Calculated properties

## W$_5$AlN$_6$ (P3m1, No. 156)
DFT-PBEsol results
elastic stiffness c33: 651.8 GPa
elastic stiffness c44: 60.57 GPa
Hill-averaged Poisson ratio: 0.377
polycrystalline longitudinal elastic wave velocity v$_l$: 5.663 km/s
polycrystalline transverse sound velocity: 2.515 km/s
elastic-constant Debye temperature T$_D$: 375.6 K

## gallium oxide (R$\bar{3}$, No. 148)
DFT-PBEsol results
elastic stiffness c33: 248.6 GPa
elastic stiffness c44: 61.75 GPa
Hill-averaged Poisson ratio: 0.288
polycrystalline longitudinal elastic wave velocity v$_l$: 6.889 km/s
polycrystalline transverse sound velocity: 3.757 km/s
elastic-constant Debye temperature T$_D$: 575.2 K
observed: Ga2O3 (C2/m): Debye temperature 738 K; Ga2O3 (β, C2/m): Poisson's ratio 0.295 (Voigt average from measured single-crystal stiffnesses)

## Ba$_2$SrIn$_2$ (P$\bar{3}$m1, No. 164)
DFT-HSE06 results
elastic stiffness c33: 34.47 GPa
elastic stiffness c44: 10.56 GPa
Hill-averaged Poisson ratio: 0.306
polycrystalline longitudinal elastic wave velocity v$_l$: 2.425 km/s
polycrystalline transverse sound velocity: 1.281 km/s
elastic-constant Debye temperature T$_D$: 121.2 K

## HgZnS2 (I-42d)
DFT-PBEsol results
elastic stiffness c33: 85.49 GPa
elastic stiffness c44: 34.06 GPa
Hill-averaged Poisson ratio: 0.344
polycrystalline longitudinal elastic wave velocity v$_l$: 4.033 km/s
polycrystalline transverse sound velocity: 1.966 km/s
elastic-constant Debye temperature T$_D$: 234.6 K

## Ti3W2Ru (P4/mmm)
DFT-PBEsol results
elastic stiffness c33: 303.5 GPa
elastic stiffness c44: 78.08 GPa
polarization-averaged intraband plasma energy: 6.553 eV
basal-plane Drude plasma energy ħω_p: 7.183 eV
intraband plasma energy for polarisation parallel to the c axis: 5.062 eV
direction-averaged ρλ: 5.993 10⁻¹⁶ Ω m²

## HfTi3S3Se5 (P3m1)
r²SCAN+D3(BJ) results
elastic stiffness c33: 41.67 GPa
elastic stiffness c44: 12.78 GPa
Hill-averaged Poisson ratio: 0.216

## ZrPd$_3$Si$_2$ (P6/mmm, No. 191)
DFT-PBEsol results
elastic stiffness c33: 310.3 GPa
elastic stiffness c44: 59.91 GPa
Hill-averaged Poisson ratio: 0.370
polycrystalline longitudinal elastic wave velocity v$_l$: 5.450 km/s
polycrystalline transverse sound velocity: 2.478 km/s
elastic-constant Debye temperature T$_D$: 332.5 K

## MgCaTe$_2$ (P4/mmm, No. 123)
DFT-PBEsol results
elastic stiffness c33: 94.26 GPa
elastic stiffness c44: 20.54 GPa
Hill-averaged Poisson ratio: 0.247
polycrystalline longitudinal elastic wave velocity v$_l$: 4.158 km/s
polycrystalline transverse sound velocity: 2.411 km/s
elastic-constant Debye temperature T$_D$: 260.2 K